DFT results

crystal	case	functional	remark	2D elastic stiffness constant C11 of the monolayer [N/m]	2D elastic stiffness constant C12 of the monolayer [N/m]
monolayer α-In2Se3 (tetrahedral side down) sliding over monolayer α-In2Se3 (tetrahedral side up) from the AcBbA BcCaB to the AcBbA CaAbC configuration	sites lettered from the bottom, anions in capitals	rev-vdW-DF2	not checked against measurements	66.2	25.6
R-stacked bilayer MoS2 sliding from the AbA BcB to the AbA CaC configuration	at +2% biaxial strain, sites lettered from the bottom, anions in capitals	DFT (LDA)	not checked against measurements	126.7	30.1
a parallel bilayer of BN sliding from Ab Bc to Ab Ca stacking	under a vertical pressure of 4 GPa, sites lettered from the bottom, anions in capitals	r²SCAN+rVV10	not checked against measurements	304.7	64.7
SnS2 bilayer with antiparallel layers shifting laterally from AbC AcB to AbC BaC stacking order	at +4% biaxial strain, sites lettered from the bottom, anions in capitals	DFT (LDA)	not checked against measurements	54.3	10.2
SnSe2 bilayer with antiparallel layers shifting laterally from AbC AcB to AbC BaC stacking order	sites lettered from the bottom, anions in capitals	r²SCAN+rVV10	not checked against measurements	70.6	17.3
a parallel bilayer of WS2 sliding from AbA BcB to AbA CaC stacking	at +1% biaxial strain, sites lettered from the bottom, anions in capitals	DFT (LDA)	not checked against measurements	147.0	30.3
PtSe2 bilayer with antiparallel layers shifting laterally from AbC AcB to AbC BaC stacking order	under a vertical pressure of 8 GPa, sites lettered from the bottom, anions in capitals	r²SCAN+rVV10	not checked against measurements	81.9	22.9
HfSe2 bilayer with antiparallel layers shifting laterally from AbC AcB to AbC BaC stacking order	sites lettered from the bottom, anions in capitals	r²SCAN+rVV10	not checked against measurements	78.9	14.5
HfS2 bilayer with antiparallel layers shifting laterally from AbC AcB to AbC BaC stacking order	sites lettered from the bottom, anions in capitals	DFT (LDA)	not checked against measurements	86.6	15.0